Computed values

| Formula | Symmetry | System | Functional | Electron effective mass [m0] |
|---|---|---|---|---|
| copper niobium vanadium oxide (Cu2NbVO6) | R3, no. 146 | -4.5% uniaxial strain along [0001] | rev-vdW-DF2 | 2.27 |
| SiCl2F3I | Cmce, no. 64 | at 0.5 GPa | HSE06+D3(BJ) | 1.39 |
| indium scandium zinc oxide (InScZnO4) | R3m, no. 160 | +2% biaxial strain in the (0001) plane, other dimensions held | DFT-r2SCAN | 0.27 |
| barium lead molybdenum oxide (BaPbMo2O8) | I-4, no. 82 | - | revTPSS | 1.25 |